DFT results

[r²SCAN on HSE06 geometries] ordered Hf0.5Zr0.5O2 (space group Pc), pair made of a lanthanum-for-hafnium substitution and a silicon-for-hafnium substitution, polar orthorhombic phase, Hf and Zr in alternate (001) planes, charge 0, spin 1/2, about C1 symmetry, nucleus: Hf with 7 O at 2.07 to 2.20 Å, 2.14 Å from the atom with the most spin (remark: a lower, rearranged state exists; the isotropic part lacks core polarization): Hf-177 isotropic HFCC = -14.4 MHz, ¹⁷⁷Hf anisotropic hyperfine parameter b (A∥ = a + 2b) = -0.48 MHz
[LAK with a full core hole on r²SCAN geometries] amorphous In-Ga-Zn-O (In:Ga:Zn = 1:2:1), O atom (neighbours Ga at 1.85 Å (which has 4 O), Zn at 1.91 Å (4 O), In at 2.18 Å (6 O)), defect-free, melt-quenched sample 8, broadened by 1 eV, energy scale aligned to the experimental peak of ZnO (remark: not checked against measurements; a learned potential made the glass): peak absorption cross section at the oxygen K edge (1st peak out of 3) = 1.20 Mb, O K-edge absorption cross section at the 2nd of 3 peaks = 0.94 Mb, σ_peak (O K-edge XAS, peak 3 of 3) = 0.47 Mb
[HSE06 ΔSCF on r²SCAN+rVV10 geometries] hydroxylated (-111) surface of monoclinic HfO2 with 2.3 terminal and 2.3 bridging OH groups per nm², surface O atom (bonded to 2 Hf, and to S of the adsorbate; 0.9 Å below the adsorbate-free surface's top heavy atom) beside adsorbed atomic S, adsorption density 0.76 nm⁻² (remark: its lab check passed, but had no case like this; a bond of the surface opens): EB(O 1s) (adsorbate-free surface E_vac = 0, calibrated to one experimental line) = 536.68 eV, O 1s binding energy shift relative to the substrate peak = 1.49 eV
[r²SCAN+rVV10] polar Pca2₁ phase of Hf0.75Zr0.25O2 with 6.25 cat.% Sc and compensating vacancies on 1.56% of O sites, zero pressure, single Hf23Zr7Sc2O63 SQS realization, uniform (no nucleation or domain walls) switching via Pbcm with through-plane O displacement past the cations (remark: this method missed its lab check; real films switch at far lower fields): intrinsic coercive field for forward switching, from the steepest slope of the energy path = 17.8 MV/cm, intrinsic coercive field from max. dE/dP along the path, backward switching = 17.3 MV/cm
[r²SCAN ΔSCF on r²SCAN+rVV10 geometries] bare β-Si3N4(0001), N atom (bonded to 2 C and Ta) of intact adsorbed Ta(NtBu)(NEt2)3, coverage 0.67 per nm² (remark: not checked against measurements; the surface is metastable, as it has a lower form): N 1s CLS vs. N bonded to 2 C and Ta in the free Ta(NtBu)(NEt2)3 molecule = 1.36 eV, initial-state part of the N 1s shift (relative to N bonded to 2 C and Ta in gaseous Ta(NtBu)(NEt2)3) = 2.36 eV, final-state (screening) part of the N 1s shift (relative to N bonded to 2 C and Ta in gaseous Ta(NtBu)(NEt2)3) = -1.00 eV
[hybrid DFT (HSE06)] rock-salt magnesium oxide, pair made of a boron-for-magnesium substitution and a nitrogen-for-oxygen substitution, charge -1, spin 1/2, about Cs symmetry, nucleus: Mg with 5 O at 2.02 to 2.15 Å, 1 N at 2.09 Å and 1 B at 2.38 Å, 2.38 Å from the atom with the most spin (remark: this charge is never the stable one; the isotropic part lacks core polarization): principal value of A(²⁵Mg) with the lowest magnitude = -5.61 MHz, ²⁵Mg HFC principal component Aii (middle in magnitude) = -5.74 MHz, largest-magnitude principal value of the ²⁵Mg hyperfine tensor = -6.11 MHz
[r²SCAN+rVV10] SiO2(101) surface (α-cristobalite) bearing 4.9 OH/nm² as single silanols, reaction O-Mn(EtCp)* + NH3 → O-Mn(NH2)* + EtCpH (co-reactant's ligand exchange; following O-H* + Mn(EtCp)2 → O-Mn(EtCp)* + EtCpH; the grafted Mn is bonded to one O and one OH of the surface), surface supercell of 1.63 nm² (remark: this method missed its lab check on barriers; a lower path may exist; other bonds change too): reverse barrier height with respect to the products in their adsorbed state = 1.48 eV
[LC-ωPBE-D3(BJ)/SMD//B3LYP-D4] aqueous reaction Si(NH2)F2-N(SiH3)2 + H2PO4⁻ (Si–N scission, SiN_x cluster model), 3 extra explicit H2O, [etchant] = 1 M, associative pathway (remark: this method missed its lab check; rough, as its top isn't a saddle; ωB97M-V's Si-N barriers are far below those from measured etch rates): free energy of activation ΔG_act (25 °C, max. rise from reactants or any prior minimum) = 31.7 kJ mol⁻¹, log10 of the per-bond transition state theory rate in s⁻¹ at 25 °C in 1 M etchant = 7.2
[RPBE on r²SCAN+rVV10 geometries] ferroelectric o-phase (Pca21) Hf0.5Zr0.5O2 (001) layer between two grounded Ti-terminated TiN (111) contacts, 8 cation planes thick, ordered alloy, rock-salt TiN strained to fit the film, abrupt single-domain model, polarization counted from cubic fluorite, with 1/2 O removed and 1/2 F added for each outermost cation at its top interface (remark: not checked against measurements): Δ[(φn,top + φn,bottom)/2] between polarization states (up − down) = 0.17 eV, energy difference between polarization states (up minus down) = -0.22 J m-2
[HSE06 on r²SCAN geometries] amorphous Ga-Zn mixed oxide with a molar Ga-to-Zn ratio of 5:1, O atom (bonded to 3 Ga; 3.27 Å from the defect) at an O vacancy holding one H (charge -1; as H on metal; the missing O was bonded to 2 Ga and 1 Zn; nearest metals Ga at 1.6 Å, Ga at 1.6 Å, Zn at 2.3 Å, Ga at 2.9 Å and Ga at 3.1 Å) (remark: such values missed their lab check; a learned potential made the glass; metals trap two of the electrons): nuclear quadrupole coupling constant C_Q of ¹⁷O = 5.70 MHz
[DFT (r2SCAN)] vanadium (space group Im-3m), cleavage fracture on (110) planes, fracture between adjacent planes of atoms initially 2.11 Å apart: surface broken bond density Db = 63.6 per nm², P-wave modulus perpendicular to the plane = 227 GPa
[HSE06 on r²SCAN geometries] amorphous In-Zn oxide (In:Zn = 5:1), In atom (bonded to 5 O; to 6 O without the defect; 2.36 Å from the defect) at an O vacancy (charge +2; the missing O was bonded to 4 In; nearest metals In at 2.4 Å, In at 2.4 Å, In at 2.5 Å, In at 2.6 Å and Zn at 3.7 Å) (remark: such values missed their lab check, which had only other elements; a learned potential made the glass): nuclear quadrupole interaction constant C_Q(¹¹⁵In) = 297 MHz
[harmonic transition-state theory on optB88-vdW//rev-vdW-DF2] adsorbed Al(CH3)3 splitting into adsorbed Al(CH3)2 and adsorbed CH3 on the Al-terminated (100) facet of RuAl, precovered with 1.9 PF3 nm⁻², A = 1.07 nm² (remark: the same calculation in rev-vdW-DF2 missed its lab check on clean surfaces' barriers): log10 of the backward rate constant in site⁻¹ s⁻¹ at 300 °C and unit coverages = 8.8, log₁₀ of the reaction probability per gas-surface collision at 300 °C, without blocking by the layer = 0.0
[rev-vdW-DF2] the reaction NO* → N* + O* on Rh(100) (remark: this method missed its lab check): forward activation barrier from the adsorbed reactant = 0.48 eV
[DD-PBE0 on HSE06 geometries] wurtzite aluminum nitride (space group P63mc), pair made of a boron-for-aluminum substitution and a beryllium-for-aluminum substitution, charge 0, spin 1/2, about C1 symmetry, nucleus: Al with 4 N at 1.87 to 1.95 Å, 1.95 Å from the atom with the most spin (remark: the isotropic part lacks core polarization): isotropic ²⁷Al HFCC = -26.1 MHz, ²⁷Al anisotropic hyperfine constant b (A∥ = a + 2b) = 0.83 MHz
[rev-vdW-DF2//r²SCAN+rVV10] F-covered ZrN(100) at a coverage of 2.4 F atoms/nm², starting from the clean surface, cell area 0.84 nm²: work function (WF) = 4.11 eV, work function change upon surface modification = 1.39 eV